Computed values

Compound & Symmetry & System & Functional & Remark & Result \\
\hline
clean Mo(110) surface & - & C atom (bonded to 3 H and C, and to Mo of the surface) of intact adsorbed acetylacetone (enol), adsorbed at an areal density of 0.89/nm² & PBEsol ΔSCF on r2SCAN+rVV10 geometries & not checked against measurements & core-level C 1s binding-energy shift (relative to C bonded to 3 H and C in gaseous Hacac, 1.49 Å from its heavy neighbour, after adding the adsorbate-free surface's work function) -1.35 eV \\
(111) surface of silicon with one H atop every top-layer Si atom & - & etch step (*Si)3SiH + CF2(g) → (*Si)2SiH-CF2-*Si (CF2 inserting into the Si-Si back bond), in-plane supercell area: 1.15 nm2 & r2SCAN+rVV10 & - & Si-C distance at the transition state (a bond that the reaction forms, shorter of two) 1.89 Å; Si-C distance at the transition state (a bond that the reaction forms, longer of two) 2.37 Å; Si···Si separation in the transition state, a bond that is broken 2.62 Å; lower bound on the barrier's imaginary frequency along the reaction coordinate at the transition state 202 cm⁻¹ \\
Nb4N3 & I4/mmm & Ru on N's site, the lowest of the inequivalent sites & optB86b-vdW on r2SCAN geometries & not checked against measurements & defect formation energy of dissolved Ru, chemical potentials set by bulk Ru and N2 7.34 eV \\
bare Ru(0001) & - & reaction HfCp(NMe2)3 → C11H22HfN3* + H* (by C-H scission; HfCp(NMe2)3 = (cyclopentadienyl)tris(dimethylamido)hafnium) at a full inhibitor layer of ethanethiol (bound by EtSH → C2H5S* + ½ H2; 6.3 per nm²), 1.57 nm² cell & r2SCAN+rVV10 & an unconfirmed saddle & reacting C–H bond distance at the saddle point 1.79 Å; reacting H–Ru bond distance at the saddle point 1.86 Å; reacting C–Ru bond distance at the saddle point 3.64 Å \\
amorphous HfOF2 & - & reaction Hf* + F* + CH4(g) → Hf(CH3)* + HF(g) at a top Hf atom (originally bonded to 6 F), 1.39 nm² cell & r2SCAN+rVV10 & not checked against measurements; one site of one small amorphous model & energy change on ligand uptake 2.40 eV \\
sinoite (Si2ON2) & - & B_N & DD-RSH-CAM & the host's gap may be too wide & trap level Et − Ev (-/2-) 6.29 eV; trap depth Ec − Et (-/2-) 1.82 eV \\
amorphous mixed oxide of indium, gallium and zinc in the atomic proportions 1:1:4 & - & O atom (bonded to 1 In, 1 Ga and 1 Zn; 1.61 Å from the defect) at interstitial H (charge -1; as a hydroxyl; nearest metals Ga at 2.5 Å, In at 2.5 Å, In at 2.6 Å, In at 2.7 Å and Zn at 2.8 Å) & DFT-r2SCAN & not checked against measurements; a learned potential made the glass; it may ionize in a larger cell; metals trap two of the electrons, and in HSE06 such forms are almost never as stable as charge +1; includes a lasting rearrangement of the glass; without the cell's charged background, about 0.2 eV higher per unit of positive charge; with the core hole its sign may differ & initial-state O 1s binding energy relative to the average for oxygen in the defect-free film -0.32 eV; initial-state O 1s core-level shift (CLS) from the same atom's binding energy in the pristine structure 0.12 eV \\
reaction Ir(EtCp)* + H* → Ir* + EtCpH* on Si-terminated IrSi(011) (axes b < a < c) & - & EtCpH: 1-ethylcyclopentadiene & rev-vdW-DF2 & the saddle is only one stage's, and another may be higher; a much lower path may exist; DFT didn't follow the whole path & d(Ir–C) at the transition state for the bond being cleaved 2.09 Å; C–H distance in the transition state, forming bond 1.44 Å; magnitude of the imaginary vibrational wavenumber at the saddle point, slab kept rigid 912 cm⁻¹; q_ads(TS), net Bader charge -0.67 e; ΔE_ZPE‡ for the forward reaction -0.12 eV \\
oxygen vacancy near the a-SiO2/a-InGaZnO4 interface & - & site with 2 In and 1 Si neighbors in amorphous SiO2, 0.1 Å away from interface 2 & DFT-HSE06 & one site in one model; a nearby site is lower; a lower state of another sort isn't counted; this method missed its lab check & effective correlation energy U (negative for negative-U behavior), charge state +1 -1.26 eV \\
β-Ga2O3 & C2/m, #12 & C_i, M_tot = 1 μ_B at q = +1, M_tot = 0 μ_B at q = 0, metastable state at q = +1 & DD-r2SCAN & one charge is never the lowest (negative U); the host also self-traps holes; such barriers missed their lab check, and real ones can be far lower & classical hole trapping barrier from configuration-coordinate potential energy curves, defect charge 0 before capture 1.33 eV; Marcus barrier for hole capture in charge state 0 0.92 eV \\
silicon in-diffusion at Ir(111) & - & 1.7 Si atoms/nm², from its most stable site on the surface to that 2.15 to 4.3 Å deep & rev-vdW-DF2 & not checked against measurements; the saddle leads to a state with a displaced host atom & attempt frequency at 300 °C 2.2e+12 s⁻¹ \\
a-Si3N4 surface bearing 4.3 NH2 groups and 4.3 NH groups per nm² & - & reaction N-H* + MoCl5 → N-MoCl4* + HCl at a full inhibitor layer of dichlorodimethylsilane (bound by SiMe2Cl2 + H* → SiC2H6Cl* + HCl; 2.6 per nm²), supercell area 1.16 nm², p_gas = 10 Pa & transition-state theory on rev-vdW-DF2//r2SCAN+rVV10 & not checked against measurements; from a constrained structure, not a true saddle; its edge-sharing tetrahedra may be unusually reactive; its electronic state is in doubt; one patch of a glass that a learned potential made; the slab has a lower form; with estimated vibrations & kB T² d ln k/dT for the reaction from the adsorbed state at 400 °C 0.96 eV; lg(k/s⁻¹) for the reaction starting from the adsorbed state, 400 °C 3.5 \\
complex of H with a Si dangling bond (three Si neighbors) in the vicinity of the Si(001)/SiO2 interface & - & in the silicon, 0.8 Å away from interface 2 & DFT-r2SCAN & one site in one model; shallow levels aren't counted; a lower structure may be missing & stable charge state throughout the Si band gap 0.00 e \\
As DB (AsGaIn back-bonded) near Al2O3/In0.5Ga0.5As(001) with As termination & - & 1.4 Å into the In0.5Ga0.5As from interface 2, the lower As-terminated (001) face of In0.5Ga0.5As against Al2O3, total charge 0, reaction: As• + NH3 → As-NH2 + H & RPBE & one path at one site in one model; the bonds that change differ from those named; the released atom ends up bonded, not free; the products have a lower arrangement; not checked against measurements & relative energy of the final state (zero: separated neutral dangling bond and NH3 gas molecule) 0.39 eV \\
Al-for-N substitution in the TiN(001)/a-SiO2/TiN(001) stack (excess O: 1.7 nm⁻²) & - & 2.0 Å from the electrode's outermost atomic layer at interface 1, bonded to 5 Ti, 8.6×10¹³ cm⁻² & DFT-HSE06 & one site in one model; the defect moves or rebonds away from this site & Bader charge on Al 0.92 e \\
bond scission of adsorbed AlH(CH3)2F that gives AlH(CH3)F* and CH3* on the Al-terminated (110) surface of Al3Ta & - & - & rev-vdW-DF2 & this method missed its lab check & activation energy from the adsorbed reactant 0.83 eV \\
HfO2/SiO2 on Si(110) & - & Si atom (bonded to 3 Si at 2.30 to 2.32 Å; 0.0 Å from the defect's centre; 1.1 Å into the Si from the Si/SiO2 interface at the channel's upper face) at a Si dangling bond (backed by three Si, a centre of the Pb family) (charge +1; 1.1 Å into the Si from the Si/SiO2 interface at the channel's upper face) in a stack & DFT-HSE06 & one small model of the interface & IAO-derived net atomic charge q(Si) in the ground state 0.12 e \\
Al(N(CH3)2)2Cp(ads) on aluminum/nickel-terminated NiAl(110) & - & - & optB88-vdW//rev-vdW-DF2 & the same calculation in rev-vdW-DF2 missed its lab check & energy of formation from gaseous Al(N(CH3)2)2Cp -2.61 eV; formation energy referenced to solid Al and gas-phase CH4, NH3 and H2 6.31 eV \\
InGaZnO4 & P2/m & vacancy of Zn, with its cations ordered, net spin 0 μB at charge 0 and 1 μB at charge -1, in a metastable form at charge 0 & DFT-r2SCAN & one charge is never the lowest (negative U); may be a broken-symmetry spin state & total mass-weighted distortion ΔQ (0/-1) 0.89 amu^½ Å; largest shift in atomic position between the relaxed 0 and -1 charge states 0.04 Å \\
gaseous GeHF3 & - & name: trifluorogermane & r2SCAN-D4//ωB97X-D3(BJ) & this method's mean absolute error is over its lab check's limit & vertical ionisation energy (VIE) 13.53 eV \\
gas-phase reaction CH3C(O)OH + Si(NH2)4 → NH3 + Si(NH2)3(OC(O)(CH3)) & - & second reactant: a molecular model of an amino group; surface modeled: silicon nitride & transition-state theory with Eckart tunneling on ωB97M-V//ωB97X-D3(BJ) & not checked against measurements; overstated, as the saddle lies below the reactants & log10 k_HPL at 100 °C (k in cm³/molecule/s) -12.9; log10 k_HPL at 200 °C (k in cm³/molecule/s) -13.3; log10 k_HPL at 300 °C (k in cm³/molecule/s) -13.6; log10 k_HPL at 400 °C (k in cm³/molecule/s) -13.8 \\
the aqueous cleavage of the Si-O bond of Si(OH)2-O in the ring Si(OH)2O(SiH2O) (a cluster model of strained SiO2) by H3PO4 & - & 3 further explicit waters, etchant at 1 mol/L, associative path & B3LYP-D4/C-PCM & this method missed its lab check & ΔG at 25 °C from the lower to the upper of the two points defining the ωB97M-V barrier 21.4 kJ/mol \\
NiSi & Pnma, #62 & Sn_Si & RPBE & not checked against measurements & E_f − E_f,min for Sn sites, Ni-rich limit bounded by zero native defect formation energy 0.00 eV; E_f − E_f,min for Sn sites, Si-rich limit bounded by zero native defect formation energy 0.00 eV; formation energy relative to the most stable Sn site, at the midpoint of the chemical potential range 0.00 eV \\
tetrahydrofuran adsorbed on α-cristobalite SiO2(101) with 4.9 single silanols per nm² & - & non-dissociative adsorption, θ = 0.61 nm⁻² & r2SCAN+rVV10 & - & net Bader charge of the adsorbate 0.05 e; shift in the local vacuum level above the surface upon adsorption -0.29 eV \\
vacancy-compensated Nd-doped Pca2₁ ZrO2, Nd on 6.25% of cation sites and vacancies on 1.56% of O sites & - & σ = 0, one Zr30Nd2O63 SQS supercell, coherent polarization reversal with polar/spacer layer exchange & HSE06 on r2SCAN+rVV10 geometries & 4f levels left out & calculated bandgap energy (at the transition state) 5.03 eV \\
gas-phase dissociative electron attachment e⁻ + SnHMe2 → SnMe2⁻ + H & - & - & r2SCAN-D4//ωB97X-D3(BJ) & not checked against measurements & thermodynamic threshold (T = 0 K) 1.16 eV \\
H-transfer step from adsorbed CH3NC(CH3)NCHO to the Cu(111) surface, CH3NC(CH3)NCHO* → CH3NC(CH3)NCO* + H* & - & - & r2SCAN+rVV10//rev-vdW-DF2 & not checked against measurements & ΔEr (each adsorbed species calculated separately) 0.66 eV \\
polar dissociation of an isolated SiBr2 molecule to SiBr⁺ and Br⁻ by electron impact & - & - & PBE0-D3(BJ)//ωB97X-D3(BJ) & not checked against measurements & thermodynamic threshold (T = 0 K) 7.82 eV \\
Rh(111) with 4.0 Br per nm² on its terrace & - & etch step *RhBr + *Br → RhBr2(g) (the Rh is an adatom, and takes Br from the terrace), 0.99 nm² cell & r2SCAN+rVV10 & not checked against measurements; a higher saddle may lie on the way; another form of the site takes a further ligand with no barrier; r2SCAN+rVV10's magnetism here may be an artefact; the open-shell product is less sure & effective barrier including desorption, defined as the largest rise from any state to a later state 4.59 eV \\
the gas-phase dissociation SiMe2(OEt)2⁺ → SiMe(OEt)2⁺ + CH3 & - & - & ωB97M-V//ωB97X-D3(BJ) & not checked against measurements & 0 K dissociation energy 0.62 eV \\
Hf(OEt)4 adsorbed on TiN(111), with a full layer of O in the places of the next N, and H on one O in three & - & coverage 0.62 per nm², intact & vdW-DF2 & an idealized termination; at best metastable, as a reacted form is lower in r2SCAN+rVV10 & shortest Hf_ads–O_surf bond distance 2.29 Å \\
Si(CH3)(OCH(CH2N(CH3)2)(CH3)) adsorbed on Ni(111) & - & - & rev-vdW-DF2 & - & net Bader charge of the adsorbate 0.41 e; change in work function due to adsorption of one adsorbate per 0.85 nm² -1.34 eV; upper end of the adsorbate's harmonic vibrational spectrum 3046 cm⁻¹ \\